Simulation summary

According to DFT (PBEsol), zinc blende Al₀.₆₇Sc₀.₃₃N co-doped with 2.08% Zn and 2.08% Ti on the cation sites (fully relaxed, single Al₃₀Sc₁₆TiZnN₄₈ SQS) (remark: not checked against measurements) has an energy relative to the wurtzite phase of 104.1 meV per formula unit.